First-principles data

HSE06-D3(BJ)//r²SCAN+rVV10 with a ωB97M-V cluster correction gives the reaction O-H* + AlMe3 → O-AlMe2* + CH4 (first ligand exchange) on α-cristobalite SiO2(101) with 2.4 OSiMe3 and 2.4 OH per nm² (1.63 nm² cell) (remark: not checked against measurements; includes a rearrangement after desorption) a desorption energy of the gas-phase product of -0.19 eV.
RPBE//r²SCAN+rVV10 predicts that the etch step (*Ge)GeF3 + Br(g) → *Ge• + GeBrF3(g) (Br• breaking the last Ge-Ge back bond; once the site has reacted with 2 F2) on F-terminated Ge(100)-(2×1), one F per dimer atom (in-plane supercell area: 1.28 nm2) (remark: not checked against measurements; other bonds change too) has a product desorption energy of -0.44 eV.
HSE06-D3(BJ)//r²SCAN+rVV10 gives the reaction N-H* + TiCp(NMe2)3 → N-Ti(C5H5)(NMe2)2* + HNMe2 (first ligand exchange) on (0001)-oriented beta-Si3N4 with surface concentrations of 6.0 NH2/nm2 and 6.0 NH/nm2 (computational cell spanning 1.50 nm^2) (remark: not checked against measurements; includes a rearrangement after desorption) a desorption energy of the gas-phase product of -0.75 eV.